First-principles data

At the DFT-r2SCAN level, Sr₂Cd₄AlInSi₂ (space group C2) (at 1.5 GPa) shows a DOS near E_F (about ±0.2 eV) of 0.212 states/eV per atom. According to DFT-PBEsol, Mg₂Pt₅Cu (space group I4/mmm) has a DOS near E_F (about ±0.2 eV) of 0.592 states/eV per atom, a modulus of rigidity (Hill average) of 87.00 GPa, an E_VRH of 227.4 GPa, a single-crystal elastic constant C11 of 346.3 GPa, a single-crystal elastic constant C12 of 95.38 GPa and a single-crystal elastic constant C13 of 158.2 GPa. According to PBEsol+SOC, Mg₂LuAs₂ (space group P3̄m1) (on the lattice of Mg2LaAs2) has a DOS near E_F (about ±0.2 eV) of 0.434 states/eV per atom. According to DFT-PBEsol, Al₅N₂As₃ (space group R3m) has a DOS near E_F (about ±0.2 eV) of 0.102 states/eV per atom. As measured, unstrained Ta (Im-3m) has a plasma energy of 6.2 eV. According to MS-PBEl, bcc Ta (+2.4% uniaxial strain along [111]) has a DOS near E_F (about ±0.2 eV) of 1.357 states/eV per atom, a mean carrier speed at the Fermi energy of 5.950 10⁵ m/s, a direction-averaged Drude plasma frequency of 9.067 eV, an in-plane Drude plasma frequency of 9.062 eV, an intraband plasma frequency ω_p (E ∥ c) of 9.076 eV and a bulk resistivity × MFP, directional mean of 4.139 10⁻¹⁶ Ω m². At the DFT-r2SCAN level, YCuMnGe₂ (space group I4̄m2) (+1.5% uniaxial strain along [110]) shows a DOS near E_F (about ±0.2 eV) of 0.400 states/eV per atom, a spin polarization P close to the Fermi level of -36.02 %, a maximum spin magnetic moment on a single atom of 3.659 μB, an energy relative to the unstrained structure of 1.519 meV atom⁻¹ and a tension-positive uniaxial stress of 1.872 GPa. According to LDA (VWN), ZrNbSe₄ (space group I4̄m2) (-1.5% uniaxial strain along [001]) has a DOS near E_F (about ±0.2 eV) of 0.382 states/eV per atom. According to DFT (LDA), NaBi2 (space group Fd-3m) (remark: doubtful) has a DOS near E_F (about ±0.2 eV) of 0.630 states/eV per atom. According to DFT (LDA), NbW₃Al₄ (space group Pm) has a DOS near E_F (about ±0.2 eV) of 0.470 states/eV per atom. According to r2SCAN+SOC, WSSe (space group C2/m) has a DOS near E_F (about ±0.2 eV) of 0.318 states/eV per atom. At the DFT-r2SCAN level, NbFe₄Pd (space group F4̄3m) shows a DOS near E_F (about ±0.2 eV) of 0.589 states/eV per atom, a spin polarization P close to the Fermi level of -35.76 % and a maximum spin magnetic moment on a single atom of 2.635 μB. At the rVV10 level, SnIn₂Te₄ (space group R3̄m) shows a DOS near E_F (about ±0.2 eV) of 0.360 states/eV per atom. According to DFT-PBEsol, Cu2GeS3 (space group Imm2) (-0.75% uniaxial strain along [010]) has a DOS near E_F (about ±0.2 eV) of 0.099 states/eV per atom, an energy relative to the unstrained structure of 0.354 meV atom⁻¹ and a tension-positive uniaxial stress of -0.826 GPa. According to HISS, Mg₂PdNi (space group P4/mmm) has a DOS near E_F (about ±0.2 eV) of 0.248 states/eV per atom. At the DFT-r2SCAN level, Mn2N (space group P63/mmc) (at 4 GPa) shows a DOS near E_F (about ±0.2 eV) of 0.810 states/eV per atom. At the DFT-PBEsol level, TiAgGa2 (space group P4/mmm) (on the lattice of ZrAgGa2) shows a DOS near E_F (about ±0.2 eV) of 0.488 states/eV per atom and a mean carrier speed at the Fermi energy of 4.616 10⁵ m/s. According to DFT-PBEsol, MgTaIr₂ (space group Pmmm) has a DOS near E_F (about ±0.2 eV) of 0.446 states/eV per atom, a mean carrier speed at the Fermi energy of 5.695 10⁵ m/s, a modulus of rigidity (Hill average) of 98.84 GPa, an E_VRH of 255.7 GPa, a direction-averaged Drude plasma frequency of 5.748 eV and a bulk resistivity × MFP, directional mean of 10.52 10⁻¹⁶ Ω m². According to rVV10, VTi₂Se₆ (space group R3̄) has a DOS near E_F (about ±0.2 eV) of 0.532 states/eV per atom, a spin polarization P close to the Fermi level of 66.38 %, a modulus of rigidity (Hill average) of 22.80 GPa, an E_VRH of 57.61 GPa, a single-crystal elastic constant C11 of 106.0 GPa and a single-crystal elastic constant C12 of 27.91 GPa. According to DFT (LDA), Zr₃CoNi₂Al₃ (space group P6̄2m) has a DOS near E_F (about ±0.2 eV) of 0.723 states/eV per atom. According to DFT-HSE06, CaMgLuWO6 (space group Cm) (on the lattice of CaMgScWO6) has a DOS near E_F (about ±0.2 eV) of 0.224 states/eV per atom. According to r2SCAN+rVV10, MgAg₂Al₂ (space group C2/m) (at 4.5 GPa) has a DOS near E_F (about ±0.2 eV) of 0.230 states/eV per atom. According to DFT (LDA), InGeSb₂ (space group R3̄m) has a DOS near E_F (about ±0.2 eV) of 0.499 states/eV per atom and a mean carrier speed at the Fermi energy of 10.14 10⁵ m/s. According to HSEsol+SOC, IrPdCuGa (space group F4̄3m) (-2% biaxial strain in the (001) plane) has a DOS near E_F (about ±0.2 eV) of 0.226 states/eV per atom, a mean carrier speed at the Fermi energy of 8.016 10⁵ m/s, an energy relative to the unstrained structure of 6.906 meV atom⁻¹ and an avg. in-plane stress (+ = tension) of -4.010 GPa. At the DFT (LDA) level, Sc₄In₂C (space group I4/mmm) (on the lattice of Sc4In2O) shows a DOS near E_F (about ±0.2 eV) of 1.122 states/eV per atom.